Simulation summary

According to PBE0-D3(BJ), the gas-phase reaction GaCl2(SH) → GaCl2 + SH has a d_reactant(Ga-S), leaving ligand of 2.164 Å, a total Wiberg-Mayer bond index to the leaving ligand of 1.11, a relaxed force constant of the breaking bond of 239 N/m, a Bader charge of the leaving ligand in the reactant of -0.37 e and an electronic bond dissociation energy without fragment relaxation of 340 kJ/mol.